DFT results

ωB97M-V/SMD//B3LYP-D4 with 12 explicit outer waters run on aqueous-phase [Zn(CN)(H2O)5]+, octahedral, singlet, ligand bound by 1 C; ligand, in any protonation state: cyanide finished: combined IAO charge of all outer-sphere H2O molecules = 0.34 e
harmonic transition-state theory on RPBE//rev-vdW-DF2 run on Ti(NH)* → Ti* + NH* on the N/Ti-terminated (100) surface of TiN finished: log10 of the rate constant of the forward reaction in s⁻¹ at 200 °C = -10.2, log10 of the rate constant of the forward reaction in s⁻¹ at 300 °C = -6.3, log10 of the rate constant of the forward reaction in s⁻¹ at 400 °C = -3.6, log₁₀(k_−1/s⁻¹), reverse step, per site with θ = 1 for each reacting adsorbate, T = 300 °C = 11.4
HSE06 + Boltzmann transport with a constant mean free path run on elemental barium (Cmcm, No. 63), r2SCAN structure, axes a < c < b (remark: the same calculation in r2SCAN missed its lab check; the structure isn't fully relaxed; the lattice has imaginary phonons at 295 K in one or more functionals) finished: ordinary Hall coefficient for B ∥ a and ω_cτ ≪ 1 at 295 K (R_H < 0 for electrons) = 4.92 ×10⁻¹⁰ m³/C, weak-field ordinary Hall coefficient at 295 K with the magnetic field along the b axis = 10.0 ×10⁻¹⁰ m³/C, low-field ordinary Hall coefficient R_H at 295 K for B ∥ c = 32.4 ×10⁻¹⁰ m³/C, 295 K ordinary Hall coeff. (low field, avg. over directions, − for electrons, + for holes) = 15.8 ×10⁻¹⁰ m³/C
r2SCAN run on an O vacancy holding one H in amorphous In-Ga oxide (In:Ga = 1:2), charge +1, with H bonded to Ga at 1.71 Å, In at 2.04 Å, In at 2.34 Å, and 2.40 Å from the nearest O (remark: a learned potential made the glass; this method's wavenumbers just missed their lab check) finished: ω_max of H (harmonic) = 1408 1/cm, H Bader charge = -0.49 e
rev-vdW-DF2 run on β-Si3N4(0001) terminated with 6.0 OH nm⁻² and 6.0 NH nm⁻², ordered monolayer of the silanetriol C2H8O3Si (O-H* + R-Si(OH)3 → O-Si(OH)2R* + H2O, R = ethyl), 4 molecules per nm², 2 per cell (remark: the silanes aren't cross-linked) finished: average number of molecule–surface bonds = 1 per molecule, average Si(molecule)–O(surface) bond distance = 1.65 angstrom
r2SCAN run on Al0.75Sc0.25N (wurtzite), Ca content 2.08% and Hf content 2.08% of cation sites, stress-free, one quasi-random Al34Sc12HfCaN48 cell, single domain (remark: not checked against measurements) finished: stiffness matrix element C11 = 316 GPa, stiffness matrix element C12 = 143 GPa, stiffness matrix element C13 = 126 GPa, stiffness matrix element C33 = 243 GPa, stiffness matrix element C44 = 101 GPa
RPBE + dilute-defect thermodynamics run on Ti5Si3 (P63/mcm), Si on Ti's site, the 6g Ti site (remark: not checked against measurements) finished: low-temperature effective formation energy at exact stoichiometry = 4.02 eV
r2SCAN run on low-density amorphous InGaZnO4 (5.53 g/cm³), O atom (bonded to 1 In, 1 Ga and 1 Zn at 1.84 to 2.07 Å), defect-free, quenched sample 8 (remark: such values missed their lab check; a learned potential made the glass) finished: ¹⁷O NMR quadrupolar coupling parameter C_Q = 5.34 MHz, electric field gradient asymmetry parameter = 0.61
r²SCAN+rVV10 run on low-density amorphous SiO2, one triplet O2 molecule, at one cell's lowest site, centred 3.25 Å from the nearest atom of the undisturbed glass, closest contact O to O 3.19 Å, at rest (remark: the glass is a bond-switching model; the search can miss sites where the gas takes an electron or reacts) finished: highest harmonic eigenfrequency of the guest with the glass immobilised = 1640 1/cm, rigid-host harmonic frequency ω of guest mode 2 (in descending order of frequency) = 70 1/cm, harmonic wavenumber ν̃ of the 3rd highest guest mode in a rigid glass matrix = 50 1/cm, 4th highest harmonic eigenfrequency of the guest with the glass immobilised = 50 1/cm, 5th highest harmonic eigenfrequency of the guest with the glass immobilised = 50 1/cm
rev-vdW-DF2 run on CNH2_ads on molybdenum (111) (remark: this method missed its lab check) finished: E_f [CH4(g)/NH3(g)/H2(g) reference] = 0.51 eV
PBEsol on r²SCAN+rVV10 geometries run on a free-standing (001) film of 2 cation layers cut from monoclinic (P21/c) Hf0.5Zr0.5O2, Hf and Zr in alternate planes, with 2 H2O taken up on each face per 27 Å² cell (remark: not checked against measurements; sensitive to the arrangement of H) finished: absolute vacuum-level difference between the two surfaces = 0.22 eV
B2GP-PLYP-D3(BJ)//ωB97X-D3(BJ) run on gas-phase dissociation AlH(OMe) → AlH + OCH3 (remark: not checked against measurements) finished: 0 K bond dissociation energy = 3.50 eV
r²SCAN-D4//ωB97X-D3(BJ) run on the gas-phase dissociative electron attachment e⁻ + AlFCl → AlF + Cl⁻ (remark: not checked against measurements) finished: thermodynamic threshold energy at 0 K = -0.34 eV
HSE06 run on zinc blende aluminum monophosphide (F-43m, No. 216), F dopant on a P site (FP) (remark: a further charge may be stable) finished: maximum stable charge state = 2 e, q_min (lowest stable charge state) = 0.00 e
PBE0-D3(BJ) run on the gas-phase reaction Zr(SiH3)Cl3 → ZrCl3 + SiH3 finished: length of the Zr-Si bond to the dissociating ligand before dissociation = 2.726 angstrom, total Mayer-Wiberg bond order to the leaving ligand = 0.92, inverse compliance constant of the breaking bond = 114 N/m, sum of Bader atomic charges over the leaving ligand in the reactant = -0.31 e, D_e (frozen fragment geometries) = 243 kJ/mol
r2SCAN run on a-In–Ga–Zn–O with cation ratio In:Ga:Zn = 5:1:6, H atom (of a hydroxyl; nearest O at 1.006 and 1.63 Å; its O has In at 2.13 Å (which has 5 O), In at 2.21 Å (5 O), In at 2.47 Å (6 O)) at an O vacancy holding two H (charge +2; as one H on metal and a hydroxyl; the missing O was bonded to 3 In; nearest metals In at 2.0 Å, In at 2.3 Å, In at 2.6 Å, In at 2.9 Å and In at 3.3 Å) (remark: such values missed their lab check, which had only other elements; a learned potential made the glass) finished: ²H NMR quadrupolar coupling parameter C_Q = 0.180 MHz, electric field gradient asymmetry parameter = 0.06
r2SCAN run on O vacancy near the SiO2/Si0.5Ge0.5(001) interface, with Si0.5Ge0.5 strained to Si, 2.7 Å into the amorphous SiO2 from interface 1, at a site bonded to 2 Si (remark: one site in one model; one charge is only metastable; not converged with the cell's size; the same calculation in HSE06 missed its lab check) finished: thermodynamic charge transition level ε(+2/+1) referenced to the Si0.5Ge0.5 valence band maximum = -1.09 eV, thermodynamic charge transition level ε(+2/0) referenced to the Si0.5Ge0.5 valence band maximum = -2.13 eV
harmonic transition-state theory on RPBE//rev-vdW-DF2 run on reaction CNH* → NH* + C* on the Si-terminated tetragonal MoSi2(112) surface (remark: the surface itself rearranges; the barrier may be too low, as DFT didn't follow the whole path) finished: log₁₀(k_−1/s⁻¹), reverse step, per site with θ = 1 for each reacting adsorbate, T = 300 °C = 3.1
HSE06 on r²SCAN+rVV10 geometries run on non-polar orthorhombic (Pbcn) Hf0.5Zr0.5O2 with Lu on 12.5% of the cation sites and Ta on 12.5% of the cation sites, stress-free, one quasi-random Hf12Zr12Lu4Ta4O64 cell (remark: not checked against measurements) finished: shift of the highest occupied level from its position in the polar Pca2_1 phase, using anion alignment = -0.34 eV, lowest unoccupied level relative to that of the polar Pca21 phase, aligned at the anions = 0.24 eV
transition-state theory on rev-vdW-DF2//r²SCAN+rVV10 run on bare Co(0001), tetrakis(dimethylamido)hafnium adsorbed on a full inhibitor layer of (dimethylamino)trimethylsilane (bound by SiMe3(NMe2) → SiC5H14N* + ½ H2; 2.0 per nm²), less one molecule per cell,, 1.47 nm² cell, gas at 10 Pa (remark: not checked against measurements; with estimated vibrations) finished: log10 of the equilibrium fractional coverage by the intact molecule at 250 °C, ignoring reactions = -6.3
r2SCAN run on an O vacancy with added H near the interface of amorphous SiO2 on amorphous InGaZnO4 (model 2), 3.4 Å into the amorphous InGaZnO4 from interface 2 (remark: one site in one model; the glass itself may hold the carrier; the passivant doesn't stay bonded at the defect; includes a wider rearrangement of the stack; its depth differs with its charge; the same calculation in HSE06 missed its lab check) finished: thermodynamic transition level ε(+3/+1) relative to the valence band maximum of amorphous InGaZnO4 = 1.28 eV
r2SCAN run on Pca2₁ HfO2 with 12.5% Al on cation sites and 6.25% F on anion sites, stress-free, one quasi-random Hf28Al4O60F4 cell, single domain, axis 1 the long one and 3 along the polarization as counted from fluorite (remark: not checked against measurements; a more distorted form of the stress-free polar phase is lower) finished: stiffness matrix element C11 = 239 GPa, stiffness matrix element C22 = 364 GPa, stiffness matrix element C33 = 372 GPa, stiffness matrix element C23 = 121 GPa, stiffness matrix element C13 = 47 GPa, stiffness matrix element C12 = 92 GPa
transition-state theory on r²SCAN+rVV10 (no better than guessing on published processes) run on clean Ru(0001) compared with amorphous SiO2 with an OH density of 4.1 nm⁻², initial uptake of tricarbonyl(1,3-cyclohexadiene)ruthenium after the inhibitor butanal (100 Pa; a layer with a one-molecule gap in each cell wherever it stays), precursor at 10 Pa (remark: this method missed its lab check on sticking probabilities; first steps on ideal surfaces, not a film's selectivity; one patch of a glass that a learned potential made; the limits are for a further step that takes 1 s or no time; the slab has a lower form; this approach missed its lab check on selectivity; uptake on Ru(0001) may be too high; uptake on SiO2 may be too low) finished: lower limit of log10 of the uptake-rate ratio Ru(0001)/SiO2 at 150 °C = 0.7, lower limit of log10 of the uptake-rate ratio Ru(0001)/SiO2 at 250 °C = 0.1, lower limit of log10 of the uptake-rate ratio Ru(0001)/SiO2 at 350 °C = -0.3, upper limit of the common logarithm of the uptake rate on Ru(0001) divided by that on SiO2, 150 °C = 8.5, upper limit of the common logarithm of the uptake rate on Ru(0001) divided by that on SiO2, 250 °C = 8.8, upper limit of the common logarithm of the uptake rate on Ru(0001) divided by that on SiO2, 350 °C = 6.8
detailed balance with unit sticking on r²SCAN+rVV10//rev-vdW-DF2 run on adsorbed SiF2 on Si-terminated NiSi2(111) (remark: the same calculation in rev-vdW-DF2 missed its lab check on binding energies) finished: log10 of the thermal desorption rate constant k_des in s⁻¹ at 200 °C = -1.2, log10 of the thermal desorption rate constant k_des in s⁻¹ at 300 °C = 1.9, log10 of the thermal desorption rate constant k_des in s⁻¹ at 400 °C = 4.0
PBEsol run on hexagonal Ni3Sn (remark: not checked against measurements) finished: (ρ₀λ)_a, constant mean free path = 19.5 ×10⁻¹⁶ Ω m², (ρ₀λ)_c, constant mean free path = 7.35 ×10⁻¹⁶ Ω m², product of bulk resistivity and electron mean free path, averaged over current directions, with constant mean free path = 12.6 ×10⁻¹⁶ Ω m²
PBE0-D3(BJ)//ωB97X-D3(BJ) run on the gas-phase dissociative ionization e⁻ + HfFCl3 → HfFCl2⁺ + Cl + 2 e⁻ (remark: not checked against measurements) finished: thermodynamic threshold energy at 0 K = 13.05 eV
rev-vdW-DF2 run on SiCl2OCH(CH2N(CH3)2)(CH3) adsorbed on Ni/Si-terminated NiSi(010) (axes b < a < c) (remark: the surface itself rearranges) finished: d(O–Si) in the adsorbate = 1.76 angstrom, longest Si-Cl bond length in the adsorbate = 2.11 angstrom
harmonic transition-state theory on rev-vdW-DF2 run on CHCHCHCCH(a) → CHCHCH(a) + CHC(a), HfN(100), Hf/N termination (remark: this method missed its lab check on barriers; the program warned about an electronic state) finished: log10 of the rate constant of the forward reaction in s⁻¹ at 200 °C = 3.5, log10 of the rate constant of the forward reaction in s⁻¹ at 300 °C = 5.0, log10 of the rate constant of the forward reaction in s⁻¹ at 400 °C = 6.1, log₁₀(k_−1/s⁻¹), reverse step, per site with θ = 1 for each reacting adsorbate, T = 300 °C = 8.8
r²SCAN+rVV10 run on TiCl4 adsorbed on the clean C54 TiSi2(001) surface, coverage 0.64 per nm², reacted: split into TiCl3 (on Si and Ti) and Cl (on Ti), 1 Ti-Cl bond opened (remark: not checked against measurements; the thin slab distorts; the surface is metastable, as it has a lower form) finished: reactive adsorption energy from the gas (negative if exothermic) = -4.43 eV
PBE0-D3(BJ) run on gas-phase reaction Ir(C5Me5)(chd) + H2 → IrH(chd) + C5Me5H, chd: 1,3-cyclohexadiene (remark: not checked against measurements; the saddle lies below the separated products; oxidative addition wasn't searched) finished: single-step enthalpy of the transition state relative to separated reactants at 298 K = 139.7 kJ/mol, ΔS_act at 298 K, 1 bar (one step, reactants at infinite separation) = -116 J/(mol K)
LDA run on polar Pca2₁ phase of HfO2 with 6.25 cat.% Ce, (001) film at +2% biaxial strain, one quasi-random Hf30Ce2O64 cell, uniform polarization reversal with oxygen crossing the cation planes, through Pbcm (remark: not checked against measurements) finished: ΔE_sw (switching barrier) = 157.7 meV per formula unit, energy offset of the reversed-polarization state from the starting state, without dopant migration = -0.1 meV per formula unit, P_sp (half the switching charge along c) = 70.3 μC/cm²
PBEsol on rescaled r²SCAN geometries run on Al3Ti (I4/mmm), free-standing 1.93 nm thick (001) film, D022 structure, 9 atomic layers, both faces Al-terminated (remark: this method missed its lab check on elements' work functions) finished: WF = 4.23 eV